Simulation summary

DFT-r2SCAN gives the (001) surface plane of monoclinic Pt7Ag4 (No. 12) (6.7 Å film) an electron work function of 5.50 eV. DFT-HSE06 gives the (100) surface plane of orthorhombic TaRu (No. 65) (12.2 Å film) an electron work function of 3.84 eV. DFT-PBEsol gives the (010) surface plane of orthorhombic W3Ag (No. 71) (8.8 Å film) an electron work function of 5.03 eV. optPBE-vdW gives the (100) surface plane of monoclinic Ta5WC6 (No. 12) (14.1 Å film) an electron work function of 4.37 eV. HSEsol gives the (100) surface plane of tetragonal RhNi3 (No. 139) (5.3 Å film) (remark: doubtful) an electron work function of 4.49 eV. DFT-r2SCAN gives the (010) surface of ZrTi2WN2 (Amm2) (13.8 Å film) an electron work function of 3.55 eV. r2SCAN+rVV10 gives the (11-20) surface plane of rhombohedral TiV2NiSi2 (No. 166) (3.7 Å film) an electron work function of 5.06 eV. DFT-r2SCAN gives the (001) surface plane of tetragonal Ag2Cu3 (No. 139) (8.7 Å film) (remark: doubtful) an electron work function of 4.32 eV. DFT-HSE06 gives the (001) surface of YbNiGa (Pnma) (7.3 Å film) an electron work function of 2.53 eV. r2SCAN+D3(BJ) gives the (001) surface plane of tetragonal SrAgBi (No. 129) (22.5 Å film) an electron work function of 2.38 eV. DFT-r2SCAN predicts that a (001) thin film of Mg2Zr2Zn (about 10 Å thick (on the ordered crystal's own axes), with In for the outermost Mg) has an electron work function of 4.19 eV. r2SCAN+SOC gives the (110) surface plane of cubic ScAgZn2 (No. 216) (11.3 Å film) an electron work function of 4.06 eV.